Ba6TeSe5 (C2/m), T/K = 600 by r2SCAN+rVV10 => phononic part of the thermal conductivity for heat flow along the crystallographic a axis 2.3 W m-1 K-1, lattice thermal conductivity along [010] 2.2 W m-1 K-1, κL,c 2.4 W m-1 K-1
Ga2ZrI6 (R-3), T/K = 300 by r2SCAN+rVV10 => phonon thermal conductivity 0.52 W m-1 K-1, isotope-pure lattice thermal conductivity (LTC) 0.52 W m-1 K-1, lattice thermal conductivity including grain-boundary scattering (100 nm grains) 0.45 W m-1 K-1, phonon thermal diffusivity Dph 0.48 mm²/s, isochoric heat capacity Cv 1.08 MJ/(m³ K), Cv-weighted anharmonic phonon linewidth as % of frequency 4.3
SrPdVO5 (P-1), T/K = 300 by r2SCAN => phonon thermal conductivity 4.3 W m-1 K-1, isotope-pure lattice thermal conductivity (LTC) 4.3 W m-1 K-1, lattice thermal conductivity including grain-boundary scattering (100 nm grains) 3.2 W m-1 K-1, phonon thermal diffusivity Dph 1.8 mm²/s, isochoric heat capacity Cv 2.35 MJ/(m³ K), Cv-weighted anharmonic phonon linewidth as % of frequency 2.5
Mg2VN3 (Cmc2_1), T/K = 600 by r2SCAN => phonon thermal conductivity 16 W m-1 K-1, isotope-pure lattice thermal conductivity (LTC) 16 W m-1 K-1, lattice thermal conductivity including grain-boundary scattering (100 nm grains) 11 W m-1 K-1, phonon thermal diffusivity Dph 5.1 mm²/s, isochoric heat capacity Cv 3.11 MJ/(m³ K), Cv-weighted anharmonic phonon linewidth as % of frequency 1.9